First-principles data

HfZrTa₂Te₈ (P2/m), Nb-for-Ta substitution (site 2 of 2), substitution level 1/4
functional: DFT (PBE)
remark: doubtful: it includes the strain energy of another functional's geometry
substitution energy: -0.4 eV

HfSn3O8 (Cmmm), (010) surface, 10.3 Å film
functional: r2SCAN meta-GGA
electron affinity: 5.9 eV

(110) CsKMnH₆ surface (F4̄3m), 6.0 Å thick layer
functional: DFT (PBEsol)
surface formation energy: 0.1 J m⁻²

HfNiGeSi (P21/m)
functional: DFT-LDA
electronic density of states near the Fermi level (within about 0.2 eV): 0.467 states/eV per atom